Simulation summary

Formula, Space group, Case, Method, Remark, Surface energy [J/m^2]
hcp Ru, P63/mmc, "(11-20) surface, 5.4 Å film", PBEsol, doubtful: it includes the strain energy of another functional's geometry, 3.9
MnPd2Li intermetallic, No. 225, "(110) slab, 6.4 Å film", r²SCAN, doubtful: it includes the strain energy of another functional's geometry, 1.3
pyrite-type IrS2, -, "(001) slab, 5.7 Å film", PBEsol, -, 0.9
RhSn, P213, "(001) surface, 7.6 Å film", PBEsol, doubtful: it includes the strain energy of another functional's geometry, 1.2
Fe2P-type Pt2Ge, No. 189, "(10-10) slab, 17.8 Å film", SevenNet-l3i5 (machine-learned potential), -, 1.0
auricupride (AuCu3), -, "(111) slab, 8.6 Å film", SevenNet-l3i5 (machine-learned potential), -, 1.1
W3GeSi5, No. 8, "(010) slab, 4.6 Å film", PBEsol, -, 2.3
RuSe2, Pa-3, "(001) surface, 8.9 Å film", r²SCAN, doubtful: it includes the strain energy of another functional's geometry, 1.1
Sr2Pb3 intermetallic, No. 127, "(100) slab, 16.9 Å film", r2SCAN+D3(BJ), doubtful: it includes the strain energy of another functional's geometry, 0.7
ordered Ti0.5Zr0.5O2, No. 113, "(100) slab, 4.8 Å film", vdW-DF-cx, doubtful: it includes the strain energy of another functional's geometry, 1.2
rutile VO2, -, "(001) slab, 5.6 Å film", PET-OMat-S (machine-learned potential), -, 1.2
PtCu2, P21/m, "(001) surface, 12.8 Å film", PET-OMAD-S (machine-learned potential), -, 1.4
B3Sb2As, No. 44, "(100) slab, 3.6 Å film", SCAN, doubtful: it includes the strain energy of another functional's geometry, 1.0
ordered Zr0.5Ti0.5Si2, No. 59, "(010) slab, 7.2 Å film", PBE+rVV10L, doubtful: it includes the strain energy of another functional's geometry, 1.8
wurtzite AlP, No. 186, "(10-10) slab, 6.7 Å film", PBEsol+D3, doubtful: it includes the strain energy of another functional's geometry, 1.0
Cs2NiO2, I4/mmm, "(110) surface, 6.2 Å film", PBE+U, doubtful: it includes the strain energy of another functional's geometry, 0.1
corundum-type Ti2O3, R-3c, "(0001) surface, 4.7 Å film", SevenNet-l3i5 (machine-learned potential), -, 1.1
RuCoSi2, P21, "(100) surface, 13.7 Å film", MACE-MPA-0 (machine-learned potential), -, 2.4
D022 VAl3, I4/mmm, "(100) surface, 7.5 Å film", PET-OMat-S (machine-learned potential), -, 1.8
ordered Mg0.25Cd0.75S0.5Se0.5, No. 8, "(010) slab, 4.2 Å film", PBEsol, -, 0.4
SrFe2O3, Cmmm, "(100) surface, 5.8 Å film", revPBE, doubtful: it includes the strain energy of another functional's geometry, 0.5
PdNi intermetallic, No. 59, "(001) slab, 16.2 Å film", vdW-DF-cx, doubtful: it includes the strain energy of another functional's geometry, 2.2
Au4Ag intermetallic, No. 71, "(001) slab, 7.4 Å film", PBE, -, 0.9
ZnGePAs, No. 160, "(11-20) slab, 7.8 Å film", PBEsol, -, 0.7